Calculated properties

| formula | space group | case | method | remark | result |
|---|---|---|---|---|---|
| TiN | Fm-3m | Rh on Ti's site, rich limits set by the pure elements or spontaneous vacancies, ignoring other compounds | PBEsol on r²SCAN geometries | not checked against measurements | heat of solution of bulk rhodium at the Ti-rich limit 4.99 eV; heat of solution of bulk rhodium at the N-rich limit 2.45 eV |
| orthorhombic titanium silicide TiSi | Pnma | manganese substituting for titanium (Mn$_\text{Ti}$), chemical potentials bounded by the elemental phases or spontaneous vacancy formation, competing compounds not considered | optB86b-vdW on r²SCAN geometries | not checked against measurements | heat of solution of bulk manganese at the Ti-rich limit 1.80 eV; heat of solution of bulk manganese at the Si-rich limit 0.26 eV |
| hexagonal titanium aluminum carbide Ti$_{2}$AlC | P6$_{3}$/mmc | platinum substituting for titanium (Pt$_\text{Ti}$) | RPBE on r²SCAN geometries | not checked against measurements | defect formation energy of dissolved Pt, chemical potentials fixed by bulk Pt and bulk Ti 1.64 eV |
| cubic zirconium carbide ZrC | Fm$\bar{3}$m | interstitial gold atom (Au$_\text{i}$) | PBEsol on r²SCAN geometries | not checked against measurements; it pushes an atom of C off its site | heat of solution of Au from bulk gold 6.81 eV |
| Ge atom inserted into amorphous TaC | - | atom relaxed after insertion at the largest voids, unweighted mean over sites | RPBE on r²SCAN geometries | not checked against measurements; a learned potential made the glass; an estimate, as the glass settled further at some sites; the glass settled further at some sites | incorporation energy with respect to bulk Ge 0.94 eV |
| non-crystalline Nb$_{2}$O$_{5}$ | - | one Kr atom, guest in the most stable position of one cell, its centre 2.92 Å from the nearest atom of the empty glass, nearest guest–host pair Kr–O at 3.17 Å | r²SCAN on r²SCAN+rVV10 geometries | not checked against measurements; a learned potential made the glass; bonds of the glass change | solution energy E$_{sol}$ (gas-phase reference, negative = bound) 0.01 eV |
| tetragonal Ru$_{2}$Al$_{3}$ intermetallic | I4/mmm | one B atom captured by the Al monovacancy, most favorable of the nonequivalent Al sites, B surrounded by 4 Ru and 1 Al, counting the cost of creating the vacancy, B supplied by B$_{2}$H$_{6}$ with H$_{2}$ evolution, Al chemical potential from its elemental phase | RPBE on rescaled r²SCAN geometries | not checked against measurements | E$_{sol}$ (no ZPE) 1.29 eV; dissolution energy with r2SCAN zero-point correction 0.96 eV |
| cubic ScAl intermetallic | Pm$\bar{3}$m | indium substituting for aluminum (In$_\text{Al}$), chemical potentials bounded by the elemental phases or spontaneous vacancy formation, competing compounds not considered | optB86b-vdW on r²SCAN geometries | not checked against measurements | heat of solution of bulk indium at the Sc-rich limit -0.74 eV; heat of solution of bulk indium at the Al-rich limit 0.21 eV |
| cubic titanium carbide TiC | Fm$\bar{3}$m | interstitial helium atom (He$_\text{i}$), He replaces C and the displaced C goes off-lattice (lowest-energy site), 6 Ti/4 C neighbours, vs. He gas | r²SCAN | not checked against measurements | E$_{sol}$ (no ZPE) 4.91 eV; E$_{sol}$ (with ZPE) 4.99 eV |
| cubic niobium carbide NbC | Fm$\bar{3}$m | interstitial oxygen atom (O$_\text{i}$), most stable configuration, O chemical potential from H$_{2}$O (reactant) and H$_{2}$ (product) | r²SCAN+rVV10 on rescaled r²SCAN geometries | not checked against measurements; the defect's cell may have distorted, which slightly raises its energy | E$_{sol}$ (no ZPE) 3.76 eV; dissolution energy with r2SCAN zero-point correction 3.52 eV |
| TiB2 | P6/mmm | Mn on B's site, rich limits set by the pure elements or spontaneous vacancies, ignoring other compounds | RPBE on r²SCAN geometries | not checked against measurements; may not be converged with the cell's size | heat of solution of bulk manganese at the Ti-rich limit 4.21 eV; heat of solution of bulk manganese at the B-rich limit 5.77 eV |
| Ni atom inserted into amorphous Y$_{2}$O$_{3}$ | - | q = 0, average of the lowest-energy sites of the cells | HSE06 on r²SCAN geometries | not checked against measurements; a learned potential made the glass; an electronic state is unsure; the glass settled further in some cells | dissolution energy with respect to a free Ni atom -2.27 eV |
| cubic RuTi intermetallic | Pm$\bar{3}$m | lithium substituting for titanium (Li$_\text{Ti}$), chemical potentials bounded by the elemental phases or spontaneous vacancy formation, competing compounds not considered | PBEsol on r²SCAN geometries | not checked against measurements; may not be converged with the cell's size | heat of solution of bulk lithium at the Ru-rich limit 0.01 eV; heat of solution of bulk lithium at the Ti-rich limit 1.52 eV |
| Au atom inserted into amorphous Si$_{2}$N$_{2}$O | - | q = 0, average of the lowest-energy sites of the cells | r²SCAN | not checked against measurements; a learned potential made the glass; charge or spin leaves the guest in some cells | incorporation energy with respect to bulk Au 2.42 eV; dissolution energy with respect to a free Au atom -1.01 eV |
| Mo | Im-3m | Sb on Mo's site | PBEsol on r²SCAN geometries | not checked against measurements | heat of solution of Sb from bulk antimony 0.55 eV |
| hexagonal tungsten carbide WC | P$\bar{6}$m2 | one Cl atom captured by the W monovacancy, V_W-trapped Cl, 5 W/5 C coordination, host C relaxed away from lattice sites, V_W formation counted, Cl delivered by HCl with H$_{2}$ evolved, pure W reference | r²SCAN | not checked against measurements | E$_{sol}$ (no ZPE) 9.35 eV; E$_{sol}$ (with ZPE) 9.37 eV |